Calculated properties

rhombohedral In2MgSiO6 (R-3)
functional: HSE06
average electron effective mass: 0.32 m_0

hexagonal InScS2 (P63/mmc), (10-10) biaxial strain, ε_∥ = +1%, ε_⊥ = 0
functional: MGGAC
average electron effective mass: 0.44 m_0

cubic BiBaK (F-43m)
functional: r2SCAN
average electron effective mass: 0.21 m_0

BaHSI (P63mc)
functional: LAK
average electron effective mass: 0.75 m_0